| formula | case | method | remark | adsorption energy with surface reaction, referenced to the gas-phase molecule (exothermic negative) [eV] |
|---|---|---|---|---|
| HCOOH adsorbed on bare TiN(111), ending in Ti | coverage 1.08 per nm², reacted: split into OH (on Ti) and CHO (on Ti), 1 C-O bond opened | vdW-DF2 | the same calculation in r2SCAN+rVV10 missed its lab check; other products may be lower | -5.67 |